Calculated properties

Crystal, Case, Functional, Remark, Free-surface segregation energy of an antisite atom from a substitutional site in bulk CoSi to the CoSi fracture surface (negative if bound) [eV]
Si substituting for Co at the coincidence interface of B20 CoSi(001) with two sheets of graphene, "Γ_antisite = 1/(0.77 nm²), surface cells 4:15, twist θ = 15°, graphene strain ε = 0.8% and -3%", r²SCAN+rVV10, "not checked against measurements; an idealized interface, with no sites tried inside the graphene; may not be fully relaxed; the host has moments that may be an artifact; the interface was relaxed in a higher electronic state", -2.48